Calculated properties

According to r²SCAN+U+rVV10, trigonal Br₉CaCr₂Rb₃ in P3̄m1, No. 164 has a site-resolved magnetic moment (Cr) of 3.67 μ_B.

According to r²SCAN, NiRhPd6 in P4/mmm has a site-resolved magnetic moment (Ni) of 1.11 μ_B and a site-resolved magnetic moment (Rh) of 1.19 μ_B.